DFT results

At the HISS level, the La_Hf-V_O associate in monoclinic HfO₂ (on O bonded to 3 Hf at 2.08 Å on average, magnetization 1 μB per cell at charge +2 and 0 μB per cell at charge +1) (remark: the host also self-traps holes; such barriers missed their lab check, and real ones can be far lower) shows an E_b,p (classical, CC diagram, q = +1 before capture) of 0.11 eV.